Computed values

| crystal | space group | method | barrier height ΔE for switching the polarization from +P to −P [meV/atom] |
|---|---|---|---|
| triclinic Cr3Fe5Bi8O24 | #1 | r2SCAN+U, an upper bound | 4.6 |